DFT results

formula	symmetry	case	theory	remark	result
Nb9AlB17	C2/m	far pair	r2SCAN+D3(BJ)	doubtful: it includes the strain energy of another functional's geometry	binding energy E$_b$ of the defect pair (negative for attraction) -0.414 eV
N$_3$Sr$_2$V	C2/c, #15	Ta-on-vanadium substitution ($\mathrm{Ta_{V}}$), substituted fraction x = 1/4	DFT-PBEsol	-	substitution energy 0.2 eV
HgZnTe2	P63mc	Ga substituting for Zn, 1 in 8	DFT-PBEsol	-	substitution energy 0.8 eV
Lu$_4$S$_4$Te$_3$	C2/m, #12	-	DFT (LDA)	-	calculated energy band gap 1.3 eV
Cl$_2$O$_2$Os	-	I-on-Cl substitution ($\mathrm{I_{Cl}}$) in a sheet, substituted fraction x = 1/8	DFT-r2SCAN	doubtful: the cells may be in different spin or electronic states, so their differences needn't come from the stated change	average DOS within approximately ±0.4 eV of the Fermi level 0.545 states/eV per atom; M$_{tot}$ per cell 3.575 Bohr magnetons
ZrCu5	P6/mmm	Ta substituting for Zr, 1 in 6	OFR2	doubtful: it includes the strain energy of another functional's geometry	substitution energy 1.8 eV
wakefieldite (yttrium orthovanadate)	-	Ni-on-vanadium substitution ($\mathrm{Ni_{V}}$), substituted fraction x = 1/8	DFT-r2SCAN	-	M$_{tot}$ per cell 5 Bohr magnetons; maximum local spin moment 2.191 Bohr magnetons
S$_3$SnZr	Pnma, #62	(010) slab, 3.7 Å thin film	SG4	doubtful: it includes the strain energy of another functional's geometry	specific surface energy 0.3 J/m^2
Al$_2$NbTi	P4/mmm, #123	-	DFT-PBEsol	-	average DOS within approximately ±0.4 eV of the Fermi level 0.622 states/eV per atom
Si$_3$TiWZr$_3$	P$\bar{6}$c2, #188	Hf-on-Ti substitution ($\mathrm{Hf_{Ti}}$), substituted fraction x = 1/4	BLYP	-	average DOS within approximately ±0.4 eV of the Fermi level 0.621 states/eV per atom
AuBa$_6$Pd$_2$Rh	R3, #146	neutral N interstitial ($\mathrm{N_{i}}$), 30-atom simulation cell	v2-sregTM	-	average DOS within approximately ±0.4 eV of the Fermi level 0.598 states/eV per atom
Ta2RuNiSi2	R3m	(11-20) surface, 10.2 Å film	MACE-MPA-0 (machine-learned potential)	-	specific surface energy 2.1 J/m^2
MgScCu2	P4/mmm	Au substituting for Cu, 1 in 16	TASK	-	average DOS within approximately ±0.4 eV of the Fermi level 0.447 states/eV per atom
CaGaGeRh$_2$	I4mm, #107	neutral missing Ca atom ($\mathrm{v_{Ca}}$), 25-atom simulation cell	DFT-HSE06	-	average DOS within approximately ±0.4 eV of the Fermi level 0.346 states/eV per atom
Ag$_3$Au$_2$	Fdd2, #43	(100) slab, 9.7 Å thin film	DFT (LDA)	doubtful	average DOS within approximately ±0.2 eV of the Fermi level 0.261 states/eV per atom
CGaTi$_2$ MAX phase	-	Ge-on-C substitution ($\mathrm{Ge_{C}}$), substituted fraction x = 1/8	r2SCAN+D3(BJ)	-	substitution energy 4.2 eV